clean Si(100)-p(2×2) with buckled dimers, Zr atom (bonded to 4 N, and to 2 Si of the surface) of intact adsorbed Zr(NEtMe)4, coverage 0.42 per nm² | HSE06 ΔSCF on r2SCAN+rVV10 geometries (remark: its lab check passed, but had no case like this; partly dissociated, with a bond stretched by over 18%; its calibration, in a metal, may not carry over; less sure, as electrons probably drifted into a level that the hole pulls down; less sure for a transition metal in a compound) | core-level Zr 3d5/2 binding energy (from the vacuum level of the adsorbate-free surface, calibrated to one measured line) 185.89 eV
gaseous Zn(NHMe)2, name: bis(methylamido)zinc | G0W0@ωB97X-D3(BJ)//ωB97X-D3(BJ) | binding energy of occupied level 1 (counted from the highest, with levels of like energy grouped) 8.4 eV
zinc monoxide, C interstitial, charge +1, 1 unpaired electron, no free-carrier scattering, 1e20 defects/cm³, averaged over directions | r2SCAN + T-matrix and Boltzmann transport (remark: this method missed its lab check on dopants that give free carriers; the defect's scattering is probably a little low; leaves out scattering by the defect's spin or reorientation; rough, as an atom is too loosely held to be harmonic) | lattice thermal conductivity at 300 K (with only the defect's force-constant change, as if it had no mass) 31.2 W/(m K)
Ti(CH3)2(ads) → Ti(CH2)(CH3)(ads) + H(ads) on Ti5Si3(0001) with mixed Si/Ti termination | optB88-vdW//rev-vdW-DF2 (remark: this method puts whole depositions too far uphill; the program warned about an electronic state) | reaction energy (each species adsorbed separately) -0.85 eV
a-GaZnO (Ga:Zn = 5:1), O atom (bonded to 3 Ga; 3.95 Å from the defect) at interstitial H (charge +1; as a hydroxyl; nearest metals Ga at 2.4 Å, Zn at 2.5 Å, Ga at 3.0 Å, Ga at 3.1 Å and Ga at 3.2 Å) | HSE06 on r2SCAN geometries (remark: such values missed their lab check; a learned potential made the glass) | quadrupole coupling C_Q of ¹⁷O 5.48 MHz
amorphous Al2O3 film on amorphous InGa3Zn2O8, Ga atom (bonded to 4 O at 1.85 to 1.92 Å and 1 H at 1.95 Å; bonded to the added H; 1.0 Å into the amorphous InGa3Zn2O8 from the interface) at an O vacancy with added 2 H (charge +2; 0.1 Å into the amorphous Al2O3 from the interface) in a stack | PBEsol ΔSCF on HSE06 geometries (remark: atoms' shifts narrowly missed their lab check; one small model of the interface; includes a wider rearrangement of the stack) | core-level Ga 2p binding-energy shift (relative to the mean line inside the amorphous InGa3Zn2O8 without the defect) 0.56 eV | initial-state part of the Ga 2p shift (relative to the mean line inside the amorphous InGa3Zn2O8 without the defect) 0.58 eV | final-state (screening) part of the Ga 2p shift (relative to the mean line inside the amorphous InGa3Zn2O8 without the defect) -0.02 eV
OH/H-terminated AlN(10-10) (one OH on each surface Al, one H on each surface N), gain peak (mostly the O-H stretch of weakly hydrogen-bonded OH bonded to Al) in the infrared difference spectrum (after less before, reacting groups only, field normal to the surface, 20 cm-1 line width) of the step O-H* + MoO2Cl2 → O-MoO2Cl* + HCl, 0.9 nm² cell | r2SCAN+rVV10 (remark: the product may have lower forms) | harmonic wavenumber 3779 cm-1
Ni in Fm-3m, free-standing 1.73 nm thick (100) film, 10 atomic layers, 300 K, current along [011] | r2SCAN on rescaled PBEsol geometries (remark: not checked against measurements; a lower magnetic state may have been missed) | ballistic conductance per width 35.1 G₀/nm | ballistic conductance per cross-sectional area 1.56 ×10¹⁵ S/m² | ratio to the bulk's ballistic conductance per area 0.920 | ratio to the bulk's conductivity (at the same constant relaxation time) 0.874 | share of the ballistic conductance in the majority spin channel 35 %